Q: What does WC give for CdSc2Si2 (P4/mbm)?
A: The density of states N(E) averaged over approximately EF ± 0.2 eV is 0.347 states/eV per atom.

Q: What does HSE12s give for NaTlTe2 (P-4m2)?
A: The computed band gap Eg is 0.71 eV.

Q: What does HSE give for Zn3Hg2Pt (P4/mmm)?
A: The ΔHf is -0.16 eV per atom.

Q: What does HSE give for CdCu2Zr (Fm-3m) (remark: without LO-TO splitting)?
A: The highest phonon wavenumber at q = 0 (without LO–TO splitting) is 201 cm⁻¹.